Calculated properties

With LDA (VWN), we obtain for In₂RhPd (space group #225) a DOS within ~0.2 eV of EF of 0.544 states/eV per atom and an average Fermi velocity of 6.449 10⁵ m/s.

Calculations on ScGa3Al2 (space group P-3m1) (on the lattice of YGa3Al2) with MS2 yield a DOS within ~0.2 eV of EF of 0.232 states/eV per atom.

With HSE06, we obtain for SnTe₂ (space group #139) a DOS within ~0.2 eV of EF of 0.566 states/eV per atom.

Calculations on Ni₃C (space group #167) (-1% uniaxial strain parallel to [11-20]) with r²SCAN+rVV10 yield a DOS within ~0.2 eV of EF of 0.623 states/eV per atom, a total energy per atom referenced to zero strain of 0.499 meV per atom and a uniaxial stress σ (positive in tension) of -1.652 GPa.

With r2SCAN, we obtain for AuZr₆P₂ (space group #189) a DOS within ~0.2 eV of EF of 0.658 states/eV per atom.

With rev-vdW-DF2, we obtain for VWCN (space group P3m1) (+1.6% uniaxial strain along [11-20]) a DOS within ~0.2 eV of EF of 0.224 states/eV per atom and an average Fermi velocity of 2.677 10⁵ m/s.

With r²SCAN+SOC, we obtain for Mo₂Ta₃ (space group #139) a DOS within ~0.2 eV of EF of 0.858 states/eV per atom.

Calculations on WReSe₂Te₂ (space group #156) with HSE06 yield a DOS within ~0.2 eV of EF of 0.246 states/eV per atom, a degree of spin polarisation around EF of 99.83 % and a maximum spin magnetic moment on a single atom of 0.916 μ_B.

Calculations on C15 Co₂Zr (+0.8% uniaxial strain parallel to [001]) with MS2 yield a DOS within ~0.2 eV of EF of 1.250 states/eV per atom, a total energy per atom referenced to zero strain of 0.564 meV per atom and a uniaxial stress σ (positive in tension) of 1.739 GPa.

Calculations on Zn₂NiSr (space group #160) (with the lattice vectors of SrNiCu₂) with LDA yield a DOS within ~0.2 eV of EF of 0.532 states/eV per atom and an average Fermi velocity of 5.608 10⁵ m/s.

Calculations on Ga₂TiMg₅ (space group #21) with SOGGA yield a DOS within ~0.2 eV of EF of 0.678 states/eV per atom, a degree of spin polarisation around EF of 14.49 % and a maximum spin magnetic moment on a single atom of 0.620 μ_B.

Calculations on Co₂MoTa₃ (space group #42) with r2SCAN yield a DOS within ~0.2 eV of EF of 0.827 states/eV per atom, a ħω_p (directional average) of 3.193 eV and a direction-averaged ρλ of 14.11 10⁻¹⁶ Ω m².